Relaxed structures from a DFT study of these cases:
- tricarbonyl(trimethylenemethane)ruthenium adsorbed on a full inhibitor layer of pinacolborane (bound by HBpin + H* → BC6H12O2* + H2; 1.7 per nm²) on amorphous Si3N4 with 4.3 NH2 and 4.3 NH per nm²
- the reaction N-H* + Ru(tmm)(CO)3 → N-Ru(CO)3(tmm·H)* (Ru(tmm)(CO)3 = tricarbonyl(trimethylenemethane)ruthenium) at a full inhibitor layer of pinacolborane (bound by HBpin + H* → BC6H12O2* + H2; 1.7 per nm²) on amorphous Si3N4 with 4.3 NH2 and 4.3 NH per nm²
- the reaction [C6H12BO2]* + Ru(tmm)(CO)3 → [C6H12BO2]Ru(tmm)(CO)2* + CO (Ru(tmm)(CO)3 = tricarbonyl(trimethylenemethane)ruthenium) at a full inhibitor layer of pinacolborane (bound by HBpin + H* → BC6H12O2* + H2; 1.7 per nm²) on amorphous Si3N4 with 4.3 NH2 and 4.3 NH per nm²
- the reaction Ru(tmm)(CO)3 → Ru(tmm)(CO)2* + CO (Ru(tmm)(CO)3 = tricarbonyl(trimethylenemethane)ruthenium) at a full inhibitor layer of pinacolborane (bound by HBpin + H* → BC6H12O2* + H2; 1.7 per nm²) on amorphous Si3N4 with 4.3 NH2 and 4.3 NH per nm²
- tricarbonyl(trimethylenemethane)ruthenium adsorbed on a full inhibitor layer of pinacolborane (bound by HBpin + H* → BC6H12O2* + H2; 1.7 per nm²), less one molecule per cell, on amorphous Si3N4 with 4.3 NH2 and 4.3 NH per nm²
- the reaction N-H* + Ru(tmm)(CO)3 → N-Ru(CO)3(tmm·H)* (Ru(tmm)(CO)3 = tricarbonyl(trimethylenemethane)ruthenium) at a full inhibitor layer of pinacolborane (bound by HBpin + H* → BC6H12O2* + H2; 1.7 per nm²), less one molecule per cell, on amorphous Si3N4 with 4.3 NH2 and 4.3 NH per nm²
- the reaction Ru(tmm)(CO)3 → Ru(tmm)(CO)2* + CO (Ru(tmm)(CO)3 = tricarbonyl(trimethylenemethane)ruthenium) at a full inhibitor layer of pinacolborane (bound by HBpin + H* → BC6H12O2* + H2; 1.7 per nm²), less one molecule per cell, on amorphous Si3N4 with 4.3 NH2 and 4.3 NH per nm²
- the reaction [C6H12BO2]* + Ru(tmm)(CO)3 → [C6H12BO2]Ru(tmm)(CO)2* + CO (Ru(tmm)(CO)3 = tricarbonyl(trimethylenemethane)ruthenium) at a full inhibitor layer of pinacolborane (bound by HBpin + H* → BC6H12O2* + H2; 1.7 per nm²), less one molecule per cell, on amorphous Si3N4 with 4.3 NH2 and 4.3 NH per nm²

They can include metastable forms and reference structures, such as a clean host or a free molecule. Learned potentials proposed many of the starting structures, and made any amorphous part.

A slab (BC12H45N46O4RuSi31), relaxed in r2SCAN+rVV10 with the first 39 atoms held:
140
Lattice="10.7284 0 0 0.5929 10.8538 0 0 0 27.5" pbc="T T F"
H 2.188 4.547 6
H 5.754 2.33 6.18
H 10.494 4.261 6.169
H 3.997 7.335 6.398
H 6.981 8.052 6.417
H 3.483 2.948 6.589
H 6.258 10.457 6.727
H 5.228 4.859 6.786
Si 1.007 4.577 6.898
H 1.956 8.568 7.009
H 10.335 1.802 7.178
N 3.734 6.919 7.282
Si 5.192 1.868 7.478
N 3.711 2.662 7.536
N 8.811 6.255 7.483
H 2.967 10.382 7.474
N 5.474 0.144 7.553
H 8.732 0.884 7.605
H 11.187 8.916 7.608
N 0.959 6.191 7.706
Si 7.428 7.49 7.714
N 8.138 0.096 7.828
Si 4.791 5.75 7.882
Si 2.231 7.385 7.867
N 10.335 8.554 8.019
N 1.193 3.546 8.275
Si 10.277 6.88 8.401
N 3.258 10.443 8.433
Si 10.619 2.415 8.501
N 6.178 6.616 8.522
Si 6.697 0.455 8.707
N 6.376 2.136 8.839
Si 2.889 3.427 8.774
Si 9.291 9.658 8.783
Si 8.696 4.95 8.914
N 7.897 8.588 8.904
N 9.094 3.269 8.985
N 3.942 4.813 9.137
N 2.371 7.853 9.543
Si 2.265 0.796 9.617
N 0.543 1.136 9.56
Si 3.484 9.262 9.631
Si 7.496 3.029 9.842
N 9.794 5.971 9.783
N 7.275 4.742 9.894
N 3.081 2.262 9.999
N 4.979 8.629 10.001
Si 6.636 8.922 10.036
Si 6.423 6.202 10.217
N 7.106 10.533 10.343
N 9.654 10.521 10.314
Si 3.923 5.088 10.827
N 3.425 10.56 10.81
Si 10.534 0.267 10.901
Si 1.968 7.057 11.097
N 7.023 7.601 11.104
N 5.01 6.282 11.242
N 2.296 5.334 11.278
Si 10.022 5.747 11.439
N 7.787 2.456 11.463
Si 8.431 10.344 11.506
Si 3.649 2.448 11.629
N 4.635 3.788 11.609
Si 4.708 7.941 11.618
N 0.965 9.676 11.63
N 10.504 4.115 11.79
N 11.11 7.047 11.753
N 3.033 7.988 12.133
N 4.734 1.267 12.253
N 10.486 1.36 12.265
Si 9.435 2.765 12.272
Si 4.37 10.705 12.272
Si 1.424 4.237 12.366
Si 10.635 8.566 12.404
N 8.97 8.865 12.359
H 5.093 4.013 12.489
N 8.712 6.028 12.5
Si 7.917 7.521 12.542
Si 6.449 1.769 12.555
N 2.209 2.699 12.576
N 5.24 9.272 12.609
Si 2.155 9.347 12.844
N 7.383 0.38 12.899
H 8.557 5.345 13.23
Si 1.263 1.388 13.258
N 2.917 10.82 13.31
H 5.808 9.139 13.44
H 7.866 10.663 13.725
N 6.216 2.878 13.836
N 9.086 3.201 13.924
N 0.902 8.706 13.891
N 1.299 4.864 13.988
H 0.976 5.826 14.019
N 7.068 7.696 14.04
H 7.027 3.346 14.22
H 9.852 3.757 14.295
H 6.386 6.983 14.271
H 8.936 2.409 14.539
H 5.491 2.682 14.51
H 2.173 4.817 14.5
O 4.283 6.409 14.742
H 7.752 7.755 14.786
N 0.835 1.612 14.91
H 0.584 2.55 15.19
B 0.514 8.268 15.153
O 9.971 7.723 15.323
C 3.916 7.249 15.445
H 1.562 1.273 15.526
O 3.847 0.297 15.803
C 3.909 10.147 16.009
H 0.637 5.592 16.325
O 1.208 8.267 16.393
H 8.165 9.149 16.465
H 9.15 5.572 16.577
H 7.782 6.678 16.568
C 9.687 7.665 16.731
Ru 3.529 8.484 16.811
H 9.724 9.823 16.946
C 8.762 6.494 17.007
C 9.034 8.992 17.106
C 0.846 6.048 17.293
C 11.102 7.492 17.342
H 6.145 7.726 17.274
H 1.922 6.02 17.46
H 5.99 9.533 17.516
C 5.522 8.557 17.58
H 0.36 5.457 18.071
H 8.622 6.357 18.082
H 8.695 9.004 18.143
H 4.56 6.198 18.237
C 3.935 7.037 18.521
C 4.539 8.326 18.604
C 0.481 8.073 18.733
H 11.135 9.159 18.718
H 4.135 10.436 18.83
C 3.694 9.447 18.854
H 3.114 6.797 19.183
H 1.418 7.793 19.202
H 10.399 7.676 19.35
H 2.834 9.331 19.499
